Computed values

| crystal | symmetry | system | theory | result |
|---|---|---|---|---|
| monoclinic Cu2GeS3 | Cc | +1.12% shear strain between [001] and [010] | r²SCAN | strain energy 0.284 meV atom⁻¹; tangential stress 0.439 GPa |
| rubidium cobalt fluoride (RbCoF3) | P4/mmm | - | r²SCAN | atomic volume 13.7 Å^3/atom |
| Na2MgZrSeS3 | C2/m | C2/m chemical order, 44% hetero-pairs | r²SCAN | calculated electronic band gap 1.19 eV |
| HgAl2Po4 | I-4 | - | PBEsol | calculated electronic band gap 0.22 eV |
| Co4FePtNi12 intermetallic | P-1 | uniaxially strained by -1% along [100] | HSE12 | electronic density of states near the Fermi level (within about 0.4 eV) 0.178 states/eV per atom; spin polarization near the Fermi level 6.96 %; largest single-site spin moment (m_max) 3.404 μ_B |
| Hf6CrSn2 | P-62m | +2.4% biaxial strain in the (10-10) plane | MACE-MPA-0 (machine-learned potential) | strain energy 11.23 meV atom⁻¹; half-trace of the in-plane stress tensor (compression negative) 3.493 GPa |
| CdZn3Se2Te2 | R3m | - | r²SCAN | ΔE_f -0.38 eV per atom |
| Sc3Ga intermetallic | Immm | - | PBEsol | ΔE_f -0.35 eV per atom |